Computed values

r2SCAN predicts that Zr2CuSb3 (space group P-4m2) has a density of 7.63 g/cm³, an energy above competing phases of 65 meV/atom, a cohesive energy of 4.35 eV/atom and a states at Fermi level of 0.45 per eV per atom.